Computed values

the 180° domain wall on (10-10) in wurtzite CdSe, the zigzag inversion boundary IDB*, at +3% biaxial strain across the polar axis by HSE06 on r²SCAN+rVV10 geometries (remark: not checked against measurements; small changes of the gap are unreliable) → computed VBM–CBM gap (of a single domain, on the supercell's k-mesh) 1.4 eV, computed VBM–CBM gap (with the walls, on the supercell's k-mesh) 1.4 eV, VBM energy measured from the VBM of a single domain 0.02 eV, conduction band minimum relative to that of a single domain 0.02 eV